Calculated properties

Crystal; Symmetry; Case; Functional; Remark; Result
Y2Pd4In3; P-3m1; -; LDA (VWN); -; N(E) within ~0.2 eV of E_F 0.466 states/eV per atom
RbMnS2; I-4m2; -; PBEsol+SOC; not the ground state; "N(E) within ~0.2 eV of E_F 0.469 states/eV per atom; largest local magnetic moment (spin contribution) 3.537 μB; largest absolute orbital contribution to an atom's magnetic moment 0.002 μB"
Nb3Al; P4/mmm; +4.5% shear strain between [110] and [001]; r2SCAN meta-GGA; -; "N(E) within ~0.2 eV of E_F 0.615 states/eV per atom; strain energy 5.539 meV per atom; shear stress 2.426 GPa"
Ba2Ag4InGe3; P-4m2; on the lattice of Ba2Ag4InSn3; MS-B86bl; -; N(E) within ~0.2 eV of E_F 0.528 states/eV per atom
Mg3NbAu4; P4/mmm; +2% biaxial strain in the (001) plane; r2SCAN meta-GGA; doubtful: the k-mesh, or the interpolation on it, may be too coarse; N(E) within ~0.2 eV of E_F 0.389 states/eV per atom
Co5Si; P-3m1; -; r2SCAN meta-GGA; -; "N(E) within ~0.2 eV of E_F 0.913 states/eV per atom; spin polarisation in the vicinity of the Fermi level -66.11 %; largest local magnetic moment (spin contribution) 1.998 μB"
CeIrAl4Ga2; P4/mmm; at 6 GPa; PBEsol+SOC; -; N(E) within ~0.2 eV of E_F 1.110 states/eV per atom
Ti3Ni2Zn; P4/mmm; +1.5% shear strain between [001] and [110]; r2SCAN meta-GGA; -; "N(E) within ~0.2 eV of E_F 1.251 states/eV per atom; strain energy 0.541 meV per atom; shear stress 0.812 GPa"
WNi8; I4/mmm; +2.4% uniaxial strain along [100], other dimensions held; HSE06 hybrid DFT; -; "N(E) within ~0.2 eV of E_F 0.587 states/eV per atom; strain energy 7.024 meV per atom; uniaxial stress (tension positive) 8.126 GPa"
SrLi2Cu; Cmcm; -; r2SCAN meta-GGA; doubtful; N(E) within ~0.2 eV of E_F 0.427 states/eV per atom
CoVO4; Cmmm; +2% biaxial strain in the (100) plane; DFT-LDA; -; N(E) within ~0.2 eV of E_F 0.562 states/eV per atom
infinite-layer LaNiO2; -; +2.4% uniaxial strain along [001]; GGA-PBEsol; -; "N(E) within ~0.2 eV of E_F 0.318 states/eV per atom; average electron speed at the Fermi level 4.894 10⁵ m/s; spin polarisation in the vicinity of the Fermi level -10.26 %; largest local magnetic moment (spin contribution) 0.142 μB"